1. Zr3Pt3Al2Ga (No. 38): PET-OMAD-S (machine-learned potential) (remark: doubtful: the cell and its end members may not have kept one structure) formation energy referenced to the P-62m phases of ZrPtGa and ZrPtAl -2.646 meV/atom